DFT results

PBEsol on HSE06 geometries predicts that an O vacancy paired with N substituting for O (V$_\text{O}$–N$_\text{O}$) in α-Al$_2$O$_3$ in R$\bar{3}$c (charge 0, spin 1/2, about C1 symmetry, nucleus: Al with 5 O at 1.84 to 1.94 Å, 3.39 Å from the atom with the most spin) has a ²⁷Al nuclear quadrupole coupling constant (NQCC) of 6.90 MHz and a net unpaired spin inside the atomic Voronoi polyhedron of 0.219 electrons.